Simulation summary

[HSE06 ΔSCF on r2SCAN+rVV10 geometries] clean monoclinic ZrO2(-111) surface, surface Zr atom (bonded to 5 O, and to 2 F of the adsorbate; 0.8 Å below the adsorbate-free surface's top heavy atom) beside reacted ClF3 (split into ClF (on O and Zr) and 2 × F (on Zr)), at a coverage of 0.75/nm² (remark: its lab check passed, but had no case like this; other products may be lower; less sure for a transition metal in a compound): Zr 3d5/2 relative binding energy (substrate line set to zero) = 0.24 eV